one Sc atom on free-standing graphene with a divacancy whose 4 rim atoms are replaced by O, at its deepest site by r2SCAN+rVV10 → atom–sheet distance, measured from the sheet's mid-plane 0.32 Å, q_Bader(Sc) 1.90 e, distance of closest approach between Sc and O atoms 1.91 Å, distance of closest approach between Sc and C atoms 2.12 Å
one K atom on free-standing single-layer 1H-MoS2 with 3 vacant S columns around one ring, at the site where it adsorbs by r2SCAN+rVV10 (remark: this method missed its lab check) → atom–sheet distance, measured from the sheet's mid-plane 3.34 Å
single Pb adatom on a free-standing h-BN monolayer containing a single B vacancy, at the site where it adsorbs by r2SCAN+rVV10 (remark: this method missed its lab check) → atom–sheet distance, measured from the sheet's mid-plane 1.82 Å
one aluminum atom on an unsupported 1H-WS2 monolayer with a pair of sulfur vacancies stacked directly above one another in the two faces, at the site where it adsorbs by r2SCAN+rVV10 (remark: this method missed its lab check) → atom–sheet distance, measured from the sheet's mid-plane 2.10 Å
Sb adatom on a free-standing 1H-MoSe2 monolayer with two neighbouring V_Se2 column vacancies, top and bottom Se missing in each, at the site where it adsorbs by r2SCAN+rVV10 (remark: this method missed its lab check) → atom–sheet distance, measured from the sheet's mid-plane 1.89 Å
Ag adatom on freestanding pristine 1H-MoS2 monolayer, biaxially stretched by 4%, at the site where it adsorbs by r2SCAN+rVV10 (remark: this method missed its lab check) → atom–sheet distance, measured from the sheet's mid-plane 3.17 Å
one Pb atom on free-standing graphene with a divacancy whose 4 rim atoms are replaced by N, at the transition state for passing through by r2SCAN+rVV10 → atom–sheet distance, measured from the sheet's mid-plane 0.00 Å, q_Bader(Pb) 1.45 e, Pb magnetic moment (Hirshfeld) 0.00 μB, total magnetization 0 μB, distance of closest approach between Pb and N atoms 2.19 Å, deformation energy of the sheet 2.58 eV
one In atom on free-standing single-layer 1H-MoS2 with 3 vacant S columns around one ring, transition state for permeation through the layer by r2SCAN+rVV10 → atom–sheet distance, measured from the sheet's mid-plane 0.00 Å, q_Bader(In) 0.08 e, In magnetic moment (Hirshfeld) 0.04 μB, total magnetization 1 μB, distance of closest approach between In and Mo atoms 2.49 Å, deformation energy of the sheet 2.32 eV
1T-TiS2 monolayer, free-standing, with adjacent upper-face and lower-face S vacancies at minimum separation and one Y atom, at the site where it adsorbs by r2SCAN+rVV10 (remark: this method missed its lab check) → atom–sheet distance, measured from the sheet's mid-plane 1.69 Å
Cr adatom on free-standing h-BN monolayer containing a four-atom nanopore (one N and its three nearest neighbours) with O in place of its 6 rim atoms, at the site where it adsorbs by r2SCAN+rVV10 (remark: this method missed its lab check) → atom–sheet distance, measured from the sheet's mid-plane 1.51 Å
single Au atom on freestanding pristine monolayer 1H-MoS2, transition state for permeation through the layer by r2SCAN+rVV10 → atom–sheet distance, measured from the sheet's mid-plane 0.00 Å, q_Bader(Au) -0.13 e, Au magnetic moment (Hirshfeld) 0.07 μB, total magnetization 1 μB, distance of closest approach between Au and S atoms 2.36 Å, distance of closest approach between Au and Mo atoms 2.45 Å
Ca atom adsorbed on free-standing graphene containing a divacancy with 4 O-for-C substitutions around its edge, at the site where it adsorbs by r2SCAN+rVV10 (remark: this method missed its lab check) → atom–sheet distance, measured from the sheet's mid-plane 0.85 Å
isolated Sn atom on suspended single-layer h-BN containing a hexavacancy (one hexagonal ring removed), transition state for permeation through the layer by r2SCAN+rVV10 → atom–sheet distance, measured from the sheet's mid-plane 0.00 Å, q_Bader(Sn) 0.96 e, Sn magnetic moment (Hirshfeld) 0.00 μB, total magnetization 0 μB, distance of closest approach between Sn and N atoms 2.05 Å, deformation energy of the sheet 1.30 eV
isolated Ni atom on a suspended pristine InSe monolayer, at the site where it adsorbs by r2SCAN+rVV10 (remark: this method missed its lab check) → atom–sheet distance, measured from the sheet's mid-plane 2.41 Å
one vanadium atom on an unsupported 1H-TaS2 monolayer with a pair of sulfur vacancies stacked directly above one another in the two faces, transition state for permeation through the layer by rev-vdW-DF2 → atom–sheet distance, measured from the sheet's mid-plane 0.39 Å, q_Bader(V) 0.56 e, V magnetic moment (Hirshfeld) 0.00 μB, total magnetization 0 μB, distance of closest approach between V and Ta atoms 2.38 Å, distance of closest approach between V and S atoms 2.45 Å
Pd adatom on freestanding pristine 1H-MoS2 monolayer, biaxially stretched by 4%, transition state for permeation through the layer by r2SCAN+rVV10 → atom–sheet distance, measured from the sheet's mid-plane 1.39 Å, q_Bader(Pd) 0.05 e, Pd magnetic moment (Hirshfeld) 0.07 μB, total magnetization 2 μB, distance of closest approach between Pd and S atoms 2.24 Å, distance of closest approach between Pd and Mo atoms 2.56 Å
one ruthenium atom on free-standing graphene with a six-atom hole (one ring) whose 6 rim atoms are replaced by nitrogen, at the site where it adsorbs by r2SCAN+rVV10 (remark: this method missed its lab check) → atom–sheet distance, measured from the sheet's mid-plane 0.00 Å
one Mo atom on free-standing monolayer 1H-MoS2 with a 21.8° tilt boundary of pentagons and heptagons, with Mo-Mo bonds, transition state for permeation through the layer by r2SCAN+rVV10 → atom–sheet distance, measured from the sheet's mid-plane 0.33 Å, q_Bader(Mo) 0.96 e, distance of closest approach between Mo and S atoms 2.46 Å, smallest Mo···Mo distance 2.50 Å, deformation energy of the sheet 2.51 eV
single Sn atom on freestanding pristine monolayer 1H-MoTe2, at the site where it adsorbs by r2SCAN+rVV10 (remark: this method missed its lab check) → atom–sheet distance, measured from the sheet's mid-plane 4.56 Å
one W atom on a freestanding ML h-BN membrane with a double-vacancy (DV) defect, at the site where it adsorbs by r2SCAN+rVV10 (remark: this method missed its lab check) → atom–sheet distance, measured from the sheet's mid-plane 0.80 Å
single Pt adatom on a free-standing h-BN monolayer containing a single B vacancy, transition state for permeation through the layer by r2SCAN+rVV10 → atom–sheet distance, measured from the sheet's mid-plane 0.00 Å, q_Bader(Pt) 0.81 e, Pt magnetic moment (Hirshfeld) 0.44 μB, total magnetization 1 μB, distance of closest approach between Pt and N atoms 1.85 Å, deformation energy of the sheet 1.26 eV
Ni adatom on freestanding pristine 1H-MoS2 monolayer, biaxially stretched by 4%, at the site where it adsorbs by r2SCAN+rVV10 (remark: this method missed its lab check) → atom–sheet distance, measured from the sheet's mid-plane 2.44 Å
Cu single atom on free-standing 1L h-BN with a four-atom vacancy cluster (one N plus three neighbours) terminated by 6 H, one per rim atom, transition state for permeation through the layer by r2SCAN+rVV10 → atom–sheet distance, measured from the sheet's mid-plane 0.00 Å, q_Bader(Cu) 0.07 e, Cu magnetic moment (Hirshfeld) 0.49 μB, total magnetization 1 μB, distance of closest approach between Cu and N atoms 2.15 Å, deformation energy of the sheet 0.67 eV
Sn adatom on a free-standing 1H-MoS2 monolayer with two neighbouring V_S2 column vacancies, top and bottom S missing in each, transition state for permeation through the layer by r2SCAN+rVV10 → atom–sheet distance, measured from the sheet's mid-plane 0.04 Å, q_Bader(Sn) 0.01 e, Sn magnetic moment (Hirshfeld) 0.00 μB, total magnetization 0 μB, distance of closest approach between Sn and Mo atoms 2.51 Å, deformation energy of the sheet 3.98 eV